Calculations on SnSi3 (P3m1) (+1.6% biaxial strain in the (0001) plane, other dimensions held) with GGA-PBE yield a ⟨d$_{NN}$⟩ of 2.458 Å, a shortest Si nearest-neighbour distance of 2.387 Å and a maximum first-shell bond length around silicon of 2.643 Å.
With GGA-PBEsol, we obtain for AgSbS$_{2}$ (Pmmm, orthorhombic) ((001) plane strained biaxially by +2.4%, remaining dimensions unchanged) a ⟨d$_{NN}$⟩ of 2.521 Å, a shortest Sb nearest-neighbour distance of 2.726 Å and a maximum first-shell bond length around antimony of 2.726 Å.
Calculations on InGa$_{4}$ScN$_{6}$ (P3m1, trigonal) (using the InGa$_{4}$AlN$_{6}$ cell parameters) with GGA-PBEsol yield a ⟨d$_{NN}$⟩ of 1.940 Å and a mean Sc-site bond distance (CN = 4) of 2.016 Å.
Calculations on Cd3ZnS4 (P-43m) (+1% biaxial strain in the (001) plane, other dimensions held) with GGA-PBEsol yield a ⟨d$_{NN}$⟩ of 2.423 Å, a shortest Zn nearest-neighbour distance of 2.357 Å and a maximum first-shell bond length around zinc of 2.357 Å.
Calculations on NaFeSn$_{2}$O$_{6}$ (C2/c, monoclinic) ((001) plane strained biaxially by +1.6%, remaining dimensions unchanged) with r²SCAN (remark: not the ground state) yield a ⟨d$_{NN}$⟩ of 2.034 Å, a shortest Fe nearest-neighbour distance of 2.023 Å and a maximum first-shell bond length around iron of 2.078 Å.
With r²SCAN, we obtain for NbZrCN (R3m, rhombohedral) (using the HfZrCN cell parameters) a ⟨d$_{NN}$⟩ of 2.281 Å and a mean Nb-site bond distance (CN = 6) of 2.282 Å.
With GGA-PBE, we obtain for NdSe (Fm-3m) (on the lattice of NdTe) a ⟨d$_{NN}$⟩ of 3.224 Å and a mean Se-site bond distance (CN = 6) of 3.224 Å.
Calculations on WCo2Ni2Si7 (R3m) (+1% biaxial strain in the (0001) plane, other dimensions held) with GGA-PBEsol yield a ⟨d$_{NN}$⟩ of 2.325 Å, a shortest W nearest-neighbour distance of 2.347 Å and a maximum first-shell bond length around tungsten of 2.743 Å.
With r²SCAN, we obtain for Ba$_{2}$TiPbO$_{6}$ (Amm2, orthorhombic) ((001) plane strained biaxially by +3%, remaining dimensions unchanged) a ⟨d$_{NN}$⟩ of 2.146 Å, a shortest Ba nearest-neighbour distance of 2.817 Å and a maximum first-shell bond length around barium of 3.117 Å.
With GGA-PBEsol, we obtain for CoRuGeSi (P4mm) (-3% biaxial strain in the (110) plane, other dimensions held) a ⟨d$_{NN}$⟩ of 2.310 Å, a shortest Co nearest-neighbour distance of 2.277 Å and a maximum first-shell bond length around cobalt of 2.339 Å.
With GGA-PBEsol, we obtain for Cu$_{2}$GeSTe$_{2}$ (P3m1, trigonal) (using the Sn$_{2}$GeSTe$_{2}$ cell parameters) a ⟨d$_{NN}$⟩ of 2.517 Å and an average distance from the Cu site to the atoms in its nearest-neighbour shell of 2.764 Å.
Calculations on Li$_{2}$GaAlGe$_{2}$ (R3m, rhombohedral) (+5.4% [11$\bar{2}$0]/[0001] shear strain) with GGA-PBE yield a ⟨d$_{NN}$⟩ of 2.590 Å, a shortest Al nearest-neighbour distance of 2.581 Å and a maximum first-shell bond length around aluminum of 2.642 Å.
Calculations on Ta$_{2}$Nb$_{3}$C$_{5}$ (R$\bar{3}$m, rhombohedral) ((0001) plane strained biaxially by +1%, remaining dimensions unchanged) with GGA-PBE yield a ⟨d$_{NN}$⟩ of 2.247 Å, a shortest Nb nearest-neighbour distance of 2.249 Å and a maximum first-shell bond length around niobium of 2.271 Å.
With GGA-PBEsol, we obtain for CaAg$_{4}$PSb (R3m, rhombohedral) (using the SrAg$_{4}$PSb cell parameters) a ⟨d$_{NN}$⟩ of 2.741 Å and a mean Ca-site bond distance (CN = 14) of 3.410 Å.
With GGA-PBE, we obtain for AgMo3 (R-3m) (on the lattice of CoMo3) a ⟨d$_{NN}$⟩ of 2.669 Å and a mean Ag-site bond distance (CN = 8) of 2.674 Å.
Calculations on CaTiO$_{3}$ (Pm$\bar{3}$m, cubic) (using the CaSnO$_{3}$ cell parameters) with GGA-PBE yield a ⟨d$_{NN}$⟩ of 2.202 Å and a mean Ti-site bond distance (CN = 6) of 2.033 Å.
With GGA-PBE, we obtain for TiMoN$_{2}$ (P$\bar{6}$m2, hexagonal) (using the HfMoN$_{2}$ cell parameters) a ⟨d$_{NN}$⟩ of 2.213 Å and a mean Ti-site bond distance (CN = 6) of 2.245 Å.
Calculations on PdAu$_{3}$ (I4/mmm, tetragonal) (uniaxial [001] strain of +1.5%, laterally clamped) with r²SCAN yield a ⟨d$_{NN}$⟩ of 2.881 Å, a shortest Pd nearest-neighbour distance of 2.881 Å and a maximum first-shell bond length around palladium of 2.918 Å.
Calculations on Mo3ReS7Te (Cm) (+2.25% biaxial strain in the (100) plane, other dimensions held) with PBE+D3(BJ) yield a ⟨d$_{NN}$⟩ of 2.430 Å, a shortest Mo nearest-neighbour distance of 2.410 Å and a maximum first-shell bond length around molybdenum of 2.452 Å.
With GGA-PBEsol, we obtain for C$_{3}$Si$_{2}$ (R3m, rhombohedral) ((0001) plane strained biaxially by +1.5%, remaining dimensions unchanged) a ⟨d$_{NN}$⟩ of 1.748 Å, a shortest C nearest-neighbour distance of 1.531 Å and a maximum first-shell bond length around carbon of 1.891 Å.
With GGA-PBEsol, we obtain for AlB$_{3}$N$_{2}$As$_{2}$ (P3m1, trigonal) (using the AlB$_{3}$N$_{2}$P$_{2}$ cell parameters) a ⟨d$_{NN}$⟩ of 1.786 Å and a mean As-site bond distance (CN = 4) of 1.943 Å.
With GGA-PBEsol, we obtain for a two-dimensional (2D) nanosheet of InGaS$_{2}$ a ⟨d$_{NN}$⟩ of 2.427 Å, a thickness t measured between outermost atomic centres of 4.919 Å, a lattice parameter along the a axis of 3.694 Å and a mean S-site bond distance (CN = 3) of 2.427 Å.
Calculations on Hf$_{2}$Zr$_{3}$Se$_{10}$ (C2/m, monoclinic) (uniaxial [010] strain of +1.5%, laterally clamped) with GGA-PBE yield a ⟨d$_{NN}$⟩ of 2.689 Å, a shortest Hf nearest-neighbour distance of 2.661 Å and a maximum first-shell bond length around hafnium of 2.952 Å.
With GGA-PBE, we obtain for a two-dimensional (2D) nanosheet of In$_{2}$SeS a ⟨d$_{NN}$⟩ of 2.619 Å, a thickness t measured between outermost atomic centres of 5.279 Å, a lattice parameter along the a axis of 4.008 Å and a mean In-site bond distance (CN = 4) of 2.672 Å.
With GGA-PBE, we obtain for YInSc2Al2N6 (C2) (+1.6% uniaxial strain along [010], other dimensions held) a ⟨d$_{NN}$⟩ of 2.150 Å, a shortest In nearest-neighbour distance of 2.259 Å and a maximum first-shell bond length around indium of 2.419 Å.
With GGA-PBEsol, we obtain for ScTaSbP (P-6m2) (+2.4% uniaxial strain along [1-100], other dimensions held) a ⟨d$_{NN}$⟩ of 2.610 Å, a shortest Ta nearest-neighbour distance of 2.488 Å and a maximum first-shell bond length around tantalum of 2.501 Å.
With LDA, we obtain for Sn$_{4}$SeTe$_{3}$ (R$\bar{3}$m, rhombohedral) (using the Pb$_{4}$SeTe$_{3}$ cell parameters) a ⟨d$_{NN}$⟩ of 3.134 Å and a mean Sn-site bond distance (CN = 6) of 3.152 Å.
Calculations on V$_{6}$GaSi (Pm$\bar{3}$, cubic) ((001) plane strained biaxially by +3%, remaining dimensions unchanged) with GGA-PBE yield a ⟨d$_{NN}$⟩ of 2.437 Å, a shortest Ga nearest-neighbour distance of 2.703 Å and a maximum first-shell bond length around gallium of 2.740 Å.
With GGA-PBEsol, we obtain for Nd2PdO4 (I4/mmm) (on the lattice of Nd2CuO4) a ⟨d$_{NN}$⟩ of 2.141 Å and a mean Pd-site bond distance (CN = 4) of 1.947 Å.
Calculations on SnSi$_{5}$Ge$_{6}$ (P$\bar{4}$m2, tetragonal) (+2.25% [110]/[001] shear strain) with GGA-PBE yield a ⟨d$_{NN}$⟩ of 2.448 Å, a shortest Sn nearest-neighbour distance of 2.603 Å and a maximum first-shell bond length around tin of 2.622 Å.
Calculations on alpha-GeS ((100) plane strained biaxially by +2.4%, remaining dimensions unchanged) with rev-vdW-DF2 yield a ⟨d$_{NN}$⟩ of 2.456 Å, a shortest Ge nearest-neighbour distance of 2.456 Å and a maximum first-shell bond length around germanium of 2.490 Å.
With GGA-PBE, we obtain for Sn$_{3}$SiO$_{8}$ (Cmmm, orthorhombic) ((100) plane strained biaxially by +3%, remaining dimensions unchanged) a ⟨d$_{NN}$⟩ of 1.958 Å, a shortest O nearest-neighbour distance of 1.880 Å and a maximum first-shell bond length around oxygen of 2.088 Å.